First-principles data

Within derived from HSE06, and from a hydrogen-like model (on r2SCAN+rVV10's band mass), and from the study of a defect (r2SCAN+rVV10, against HSE06's band edges), Ge-site Cu (Cu_Ge) in PtGe2Te2I2Cl2 in P-3m1 is found to have a formation energy of the ionized Cu dopant with the Fermi level at the valence band maximum of -0.01 eV.

Cu on Ge's site in PtGe2Te2I2Br2 in P-3m1 was studied in derived from HSE06, and from a hydrogen-like model (on r2SCAN+rVV10's band mass), and from the study of a defect (r2SCAN+rVV10, against HSE06's band edges), where its formation energy of the ionized Cu dopant with the Fermi level at the valence band maximum equals -0.27 eV.